Calculated properties

formula & space group & theory & result \\
\hline
Cs2Bi2SnS6 & C2/m & r2SCAN+rVV10 shifted to the HSE06 gap & n$_{∞}$ 2.59; high-frequency dielectric constant ε$_{∞}$ 6.69; real refractive index (589 nm) 2.85; long-wavelength Δn 0.235; birefringence at 589 nm 0.364; photon energy hν at the 1 per micron onset of direct absorption 2.33 eV \\
Sr$_{2}$Au$_{2}$Bi$_{3}$ & C2/m, No. 12 & r2SCAN+rVV10 & volume per atom 28.6 A^3/atom \\
Li$_{2}$PdGa & F$\bar{4}$3m, No. 216 & r²SCAN & ⟨q$_{Bader}$⟩(Li) 0.84 e; ⟨q$_{Bader}$⟩(Pd) -1.39 e; ⟨q$_{Bader}$⟩(Ga) -0.30 e \\
Ti$_{3}$Ge & Pm$\bar{3}$m, No. 221 & r²SCAN & absorption cross section per unit volume of a small sphere in water from 400 to 700 nm 16 μm²/μm³; absorption cross section per unit volume of a small sphere in water from 700 to 1350 nm 5.5 μm²/μm³ \\
PdCuZn$_{6}$ & C2/m, No. 12 & r²SCAN & enthalpy of formation -0.17 eV per atom \\
Li2NiAl8 & P4/mmm & r²SCAN & Ni 3d PDOS at E$_{F}$ (states/eV/Ni atom) 0.18; Al 3p PDOS at E$_{F}$ (states/eV/Al atom) 0.26 \\
Rb$_{2}$CeW$_{3}$O$_{12}$ & R$\bar{3}$m, No. 166 & r2SCAN shifted to the HSE06 gap & n$_{∞}$ 2.13; high-frequency dielectric constant ε$_{∞}$ 4.53; real refractive index (589 nm) 2.23; long-wavelength Δn 0.087; birefringence at 589 nm 0.102; Abbe value 15 \\
InGa3 & Fm-3m & r²SCAN & In 5s PDOS at E$_{F}$ (states/eV/In atom) 0.13; In 5p PDOS at E$_{F}$ (states/eV/In atom) 0.19; Ga 4s PDOS at E$_{F}$ (states/eV/Ga atom) 0.10; Ga 4p PDOS at E$_{F}$ (states/eV/Ga atom) 0.28 \\